Computed values

Task: estimate the rVV10 result for C24H20Si (P-42_1c) (-1% biaxial strain in the (110) plane).
Answer: hole mass (harmonic mean over directions) 2.599 m_e, energy relative to the unstrained cell 0.124 meV/atom and mean in-plane stress, positive in tension -0.201 GPa

Task: estimate the r2SCAN result for Rb3K2LiP2 (R-3m) (remark: doubtful).
Answer: hole mass (harmonic mean over directions) 1.774 m_e

Task: estimate the HLE16 result for Ag2SbGaTe4 (C2) (remark: doubtful).
Answer: hole mass (harmonic mean over directions) 0.840 m_e

Q: What does LDA give for Li2HgGeS2Se2 (Fmm2) (remark: doubtful)?
A: The hole mass (harmonic mean over directions) is 1.034 m_e.

Task: estimate the PBEsol result for SnSeO5 (C2/c) (at 1.5 GPa) (remark: doubtful).
Answer: hole mass (harmonic mean over directions) 2.730 m_e

Task: estimate the EV93 result for Pb2MgSe3 (Immm) (+2% biaxial strain in the (001) plane).
Answer: hole mass (harmonic mean over directions) 0.242 m_e

Task: estimate the GAM result for MgCd2ZnTe4 (P-42m).
Answer: hole mass (harmonic mean over directions) 0.222 m_e, shear modulus (Hill average) 14.40 GPa, Young's modulus (Hill average) 37.35 GPa, elastic constant C11 43.35 GPa and elastic constant C12 24.52 GPa

Q: What does PBEsol give for As4GeS8 (F-43m) (at 4.5 GPa)?
A: The hole mass (harmonic mean over directions) is 0.576 m_e and the median energy of the optical transitions is 3.542 eV.

Task: estimate the rev-vdW-DF2 result for SnO (Pmn2_1) (-1.5% biaxial strain in the (100) plane, other dimensions held).
Answer: hole mass (harmonic mean over directions) 0.916 m_e, energy relative to the unstrained cell 1.528 meV/atom and mean in-plane stress, positive in tension -0.609 GPa

Q: What does r2SCAN+D3(BJ) give for W2MoS4Te2 (Cm) (-2% uniaxial strain along [010])?
A: The hole mass (harmonic mean over directions) is 0.892 m_e, the energy relative to the unstrained cell is 5.263 meV/atom and the uniaxial stress, positive in tension is -4.149 GPa.

Task: estimate the SCAN result for CuAlSe2 (P4_2/m).
Answer: hole mass (harmonic mean over directions) 0.958 m_e

Q: What does r2SCAN+D3(BJ) give for WS3 (Pbcn)?
A: The hole mass (harmonic mean over directions) is 1.459 m_e.

Task: estimate the r2SCAN result for CsAuHgSe2 (Cmme) (remark: doubtful).
Answer: hole mass (harmonic mean over directions) 0.632 m_e

Task: estimate the LDA result for alpha-O (-4.5% biaxial strain in the (100) plane) (remark: doubtful).
Answer: hole mass (harmonic mean over directions) 4.185 m_e

Q: What does r2SCAN give for KMg3CdP3 (Pmm2) (remark: doubtful)?
A: The hole mass (harmonic mean over directions) is 0.644 m_e.

Q: What does PBEsol give for orthorhombic LaInO3 (Pnma) (+2.4% biaxial strain in the (001) plane, other dimensions held) (remark: doubtful)?
A: The hole mass (harmonic mean over directions) is 1.171 m_e.

Q: What does LDA give for BaMgAg2Ta2O8 (P-3) (remark: doubtful)?
A: The hole mass (harmonic mean over directions) is 4.342 m_e.

Task: estimate the r2SCAN result for Y2C3N6 (C2/m) (remark: doubtful).
Answer: hole mass (harmonic mean over directions) 1.569 m_e

Q: What does LDA+SOC give for ZrSSe (P63mc) (on the lattice of SnSSe)?
A: The hole mass (harmonic mean over directions) is 0.277 m_e.

Task: estimate the r2SCAN-L result for ordered K0.25Rb0.75I (Cmmm).
Answer: hole mass (harmonic mean over directions) 1.228 m_e

Q: What does PBEsol give for CdHgZn6Te8 (Cm)?
A: The hole mass (harmonic mean over directions) is 0.191 m_e.

Q: What does vdW-DF-cx give for SbIn3S6 (P2_1/m)?
A: The hole mass (harmonic mean over directions) is 2.858 m_e.

Q: What does r2SCAN give for BaZrN2 (P4/nmm)?
A: The hole mass (harmonic mean over directions) is 0.541 m_e.

Q: What does HSE06+D3 give for C4H6O2 (Fdd2) (remark: doubtful)?
A: The hole mass (harmonic mean over directions) is 4.789 m_e.

Q: What does PBEsol give for Mg2AsBiO6 (R3)?
A: The hole mass (harmonic mean over directions) is 2.531 m_e, the shear modulus (Hill average) is 66.88 GPa, the Young's modulus (Hill average) is 173.2 GPa, the elastic constant C11 is 255.0 GPa and the elastic constant C12 is 107.1 GPa.

Task: estimate the GLLB-SC result for ordered Al0.5Ga0.5Te (Cm) (+3% biaxial strain in the (001) plane, other dimensions held).
Answer: hole mass (harmonic mean over directions) 0.416 m_e

Task: estimate the vdW-DF2 result for Ag2MgI4 (Cmmm) (remark: doubtful).
Answer: hole mass (harmonic mean over directions) 0.517 m_e

Q: What does optB88-vdW give for KTaSe2 (P63/mmc)?
A: The hole mass (harmonic mean over directions) is 0.537 m_e, the shear modulus (Hill average) is 41.05 GPa, the Young's modulus (Hill average) is 101.4 GPa, the elastic constant C11 is 117.9 GPa and the elastic constant C12 is 39.43 GPa.

Q: What does LDA give for LiNbPtZn (F-43m)?
A: The hole mass (harmonic mean over directions) is 0.202 m_e, the shear modulus (Hill average) is 78.58 GPa, the Young's modulus (Hill average) is 205.2 GPa, the elastic constant C11 is 225.3 GPa and the elastic constant C12 is 150.8 GPa.

Task: estimate the r2SCAN result for Sr2AsCl (R-3m).
Answer: hole mass (harmonic mean over directions) 0.713 m_e, shear modulus (Hill average) 19.31 GPa, Young's modulus (Hill average) 47.97 GPa, elastic constant C11 66.10 GPa and elastic constant C12 20.24 GPa

Task: estimate the LDA result for C14H6Br2O2 (P-1) (at 8 GPa) (remark: doubtful).
Answer: hole mass (harmonic mean over directions) 3.020 m_e

Q: What does r2SCAN+D3(BJ) give for C2N4O4S3 (C2/c)?
A: The hole mass (harmonic mean over directions) is 3.292 m_e.